With at 0 K, r2SCAN, we obtain for zinc telluride a maximum r<sub>ij</sub>^S of 4.45 pm/V, a clamped n³r along the optimal direction of 98.0 pm/V and a largest clamped electro-optic figure of merit n³r/ε with ε along the field of 9.32 pm/V.
Calculations on SrBe3O4 (P-62c) with at 0 K, r2SCAN yield a maximum r<sub>ij</sub>^S of 0.25 pm/V, a clamped n³r along the optimal direction of 1.3 pm/V and a largest clamped electro-optic figure of merit n³r/ε with ε along the field of 0.16 pm/V.
Calculations on Ti<sub>4</sub>PbCa<sub>3</sub>O<sub>12</sub> (Pm) with at 0 K, r2SCAN+rVV10 yield a maximum r<sub>ij</sub>^S of 51.52 pm/V, a clamped n³r along the optimal direction of 730.0 pm/V and a largest clamped electro-optic figure of merit n³r/ε with ε along the field of 7.03 pm/V.
With at 0 K, the Pockels tensor, we obtain for CsHS<sub>2</sub>O<sub>7</sub> (P-1) a maximum r<sub>ij</sub>^S of 0.00 pm/V, a largest clamped electro-optic figure of merit n³r/ε with ε along the field of 0.00 pm/V and a clamped n³r along the optimal direction of 0.0 pm/V.